First-principles data

CCSD(T)//ωB97X-D3(BJ) gives the gas-phase reaction e + ZrCl3(O2CH) → ZrCl3 + O2CH⁺ + 2e with rearrangement of the cation (remark: not checked against measurements) a thermochemical onset at 0 K of 12.87 eV. PBE0-D3(BJ)//ωB97X-D3(BJ) gives the gas-phase dissociative ionization e⁻ + Ru(CO)2(tBu-dad) → Ru(CO)(tBu-dad)⁺ (rearranged) + CO + 2 e⁻ (tBu-dad: 1,4-di-tert-butyl-1,4-diazabutadiene) (remark: not checked against measurements; a ground state's spin is unsure) a thermochemical onset at 0 K of 8.02 eV. ωB97M-V//ωB97X-D3(BJ) predicts that the gas-phase dissociative electron attachment e⁻ + W(O)Et4 → W(O)Et3 + C2H5⁻ (remark: not checked against measurements) has a thermochemical onset at 0 K of 1.99 eV. CCSD(T)//ωB97X-D3(BJ) predicts that the reaction Nb(SH)5(g) + e⁻ → Nb(SH)4⁻(g) + SH(g) (remark: not checked against measurements; a large triples correction; a ground state's spin is unsure) has a thermochemical onset at 0 K of 0.24 eV. CCSD(T)//ωB97X-D3(BJ) predicts that the gas-phase ion-pair formation e⁻ + HfH(NMe2)2 → Hf(NMe2)2⁺ + H⁻ + e⁻ (remark: not checked against measurements) has a thermochemical onset at 0 K of 8.05 eV. CCSD(T)//ωB97X-D3(BJ) gives the gas-phase dissociative ionization e⁻ + MnI(CO)3 → Mn(CO)3 + I⁺ + 2 e⁻ (remark: not checked against measurements; some of this molecule's thresholds have a large triples correction; includes a large, rough spin-orbit shift; a ground state's spin is unsure; spin-contaminated) a thermochemical onset at 0 K of 13.55 eV. r2SCAN-D4//ωB97X-D3(BJ) gives the gas-phase ion-pair formation e⁻ + Cr(CO)5(PH3) → Cr(CO)4(PH3)⁻ + CO⁺ + e⁻ (remark: not checked against measurements) a thermochemical onset at 0 K of 13.83 eV. PBE0-D3(BJ)//ωB97X-D3(BJ) gives dissociative attachment of an electron to an isolated SbCl3(py) molecule to give SbCl2(py) and an atomic chlorine anion (py: pyridine) (remark: not checked against measurements) a thermochemical onset at 0 K of -0.07 eV. ωB97M-V//ωB97X-D3(BJ) predicts that the gas-phase dissociative ionization e⁻ + PMe2(SiMe3) → PMe(SiMe3) + CH3⁺ + 2 e⁻ (remark: not checked against measurements) has a thermochemical onset at 0 K of 12.82 eV. ωB97M-V//ωB97X-D3(BJ) predicts that the gas-phase ion-pair formation e⁻ + CrCp(NH2) → Cr(NH2)⁺ + Cp⁻ + e⁻ (remark: not checked against measurements) has a thermochemical onset at 0 K of 8.65 eV. B2GP-PLYP-D3(BJ)//ωB97X-D3(BJ) predicts that the gas-phase dissociative ionization e⁻ + Te(NHMe)(NEtMe) → Te(NEtMe)⁺ + NHMe + 2 e⁻ (remark: not checked against measurements; a ground state's spin is unsure) has a thermochemical onset at 0 K of 9.26 eV. PBE0-D3(BJ)//ωB97X-D3(BJ) gives the gas-phase dissociative electron attachment e⁻ + CoCp(CO)(CNMe) → CoCp(CNMe)⁻ + CO (CNMe: methyl isocyanide) (remark: not checked against measurements; the double hybrid and the other functionals disagree) a thermochemical onset at 0 K of 0.86 eV.